First-principles data

Crystal	Symmetry	Functional	Shear modulus [GPa]	Young's modulus [GPa]
TaNi5	F-43m	r2SCAN	117	304
TaRh2	Pnma	r2SCAN	69	191
GeSi15C16	P3m1	r2SCAN+rVV10	199	463
EuSn(BO3)2	R-3	r2SCAN	52	137